{"compound": "CuSbS3", "space_group": "#148", "method": "r²SCAN+rVV10 with independent particles and HSE06's gap, where absorption reaches 1 per μm", "remark": "by direct transitions alone, 0.12 eV above the indirect gap", "absorption onset (α = 1 μm⁻¹) [eV]": 0.99}